| compound | symmetry | system | functional | remark | result |
|---|---|---|---|---|---|
| ordered Sn$_{0.1}$Ge$_{0.9}$ | No. 119 | neutral Vac$_{\mathrm{Ge}}$ defect (site 1 of 5), 30-atom cell, Ge-rich growth conditions | PBEsol | - | formation energy 2.43 eV |
| Rb2CaZn2S4 | C2/m | - | PBEsol | - | static dielectric constant ε$_0$ 9.8 |
| AgAl7 | R-3m | neutral Al vacancy (site 2 of 4), 32-atom cell | PBEsol | - | electronic density of states near the Fermi level (within about 0.4 eV) 0.385 states/eV per atom |
| SrRu2SiP | I4mm | neutral Sr vacancy, 25-atom cell | r²SCAN | - | mean radial shift ⟨Δr⟩ of the defect's first neighbours (negative if inward) -0.010 Å; maximum atomic displacement in the host lattice 0.037 Å |
| NbRh | No. 51 | Cd$_{\mathrm{Rh}}$ defect (site 1 of 2), sublattice concentration 1/12 | HSE06 | - | electronic density of states near the Fermi level (within about 0.4 eV) 0.677 states/eV per atom |
| CaIn2SnTe4 | P2/m | neutral Te interstitial, 32-atom cell | r²SCAN | - | maximum atomic displacement in the host lattice 2.095 Å |
| Zr2S | P63/mmc | - | r²SCAN+SOC | - | electronic density of states near the Fermi level (within about 0.4 eV) 0.475 states/eV per atom |
| Ag5Pb2O6 | P-31m | neutral C interstitial, 26-atom cell | r²SCAN | - | electronic density of states near the Fermi level (within about 0.4 eV) 0.114 states/eV per atom |
| MoVSe$_2$Te$_2$ | No. 6 | two-dimensional structure, 1 monolayer | HSE06 | - | magnetization M 0.17 μB per atom |
| MgCu2O3 | Pmmn | (010) surface, 4.7 Å film | PBEsol | - | electronic density of states near the Fermi level (within about 0.2 eV) 0.971 states/eV per atom |
| monoclinic Ge₆SSeTe₄ | Pm | Cu on the Ge site (next to 1 S and 5 Te), 1-in-24 replacement | LDA | doubtful: it includes the strain energy of another functional's geometry | energy of substitution 0.39 eV |
| La$_5$Ag | No. 123 | Cu$_{\mathrm{Ag}}$ defect, sublattice concentration 1/4 | PET-MAD-S 1.6 (machine-learned potential) | doubtful: it relaxed to a cell whose proportions differ from the given one's by over 8% | energy of substitution 0.31 eV |
| NiAsS | Pca21 | (100) surface, 5.6 Å film | PBEsol+DMFT | - | largest persistent d-electron local moment in the paramagnet 0.404 Bohr magnetons; highest instantaneous on-site magnetic moment of the d electrons 1.077 Bohr magnetons |
| Sr5InGe2 | Fmmm | Pb substituting for In, 1 in 4 | HSE06 | - | energy of substitution -0.92 eV |
| Ag$_3$Al$_7$ | No. 12 | - | PBEsol | - | θ$_D$ from elastic constants 327.3 K |
| (001)-oriented Mg$_2$LaY$_2$ surface | No. 63 | 11.0 Å slab | r²SCAN+SOC | - | calculated electronic band gap 0.00 eV |